DFT results

compound & method & remark & harmonic free energy of adsorption at 10 Pa (200 °C) [eV] & harmonic free energy of adsorption at 10 Pa (300 °C) [eV] & harmonic free energy of adsorption at 10 Pa (400 °C) [eV] \\
\hline
MoOBr2 adsorbed on Mo(110) & r2SCAN+rVV10//rev-vdW-DF2 & the same calculation in rev-vdW-DF2 missed its lab check on binding energies; some starts fell apart, so it may be short-lived & -4.08 & -3.79 & -3.50 \\